Simulation summary

We ran r2SCAN ΔSCF on r2SCAN+rVV10 geometries on a Cl atom (bonded to Zr) of intact adsorbed ZrCl4 on Ru(0001) with one hcp-bound O atom per four top-layer Ru atoms (2×2 periodicity) (0.99 nm⁻² coverage) (remark: not checked against measurements) and found that its core-level Cl 2p3/2 binding-energy shift (relative to Cl bonded to Zr in gaseous ZrCl4, after adding the adsorbate-free surface's work function) is -2.36 eV, its initial-state part of the Cl 2p3/2 shift (relative to Cl bonded to Zr in gaseous ZrCl4, after adding the adsorbate-free surface's work function) is -0.47 eV and its final-state (screening) part of the Cl 2p3/2 shift (relative to Cl bonded to Zr in gaseous ZrCl4, after adding the adsorbate-free surface's work function) is -1.89 eV.
When an isolated pair of neutral B and Y atoms (lowest electronic state found, relative to the separate atoms) is calculated with scalar-relativistic r2SCAN (remark: not checked against measurements), the interaction energy (0.9 Å apart) is 61.81 eV, the interaction energy (1 Å apart) is 37.45 eV, the interaction energy (1.1 Å apart) is 22.62 eV, the interaction energy (1.2 Å apart) is 13.70 eV, the interaction energy (1.3 Å apart) is 8.250 eV and the interaction energy (1.4 Å apart) is 4.741 eV.
When Me-amd/Al3Sc(111) (Al/Sc-terminated) (1.16 nm² cell, Me-amd: N,N'-dimethylacetamidinate) is calculated with rev-vdW-DF2, the work function (3.4 per nm²) is 2.27 eV and the mean Bader charge per adsorbate (3.4 per nm²) is -0.90 e.
We ran r2SCAN+rVV10 on a free-standing (010) film of 5 cation layers cut from non-polar orthorhombic (Pbcn) ZrO2 (indexed on a 5.0 × 5.6 × 5.2 Å cell, bare) (remark: this method missed its lab check; the Pbcn crystal isn't quite a minimum; it may have no barrier to the lower form; only metastable) and found that its change from the bulk in the spacing between cation layers 1 and 2 (counted from the face with the higher vacuum level) is 0.9 %, its change from the bulk in the spacing between cation layers 2 and 3 (counted from the face with the higher vacuum level) is 0.5 %, its change from the bulk in the spacing between cation layers 3 and 4 (counted from the face with the higher vacuum level) is 0.5 % and its change from the bulk in the spacing between cation layers 4 and 5 (counted from the face with the higher vacuum level) is 0.9 %.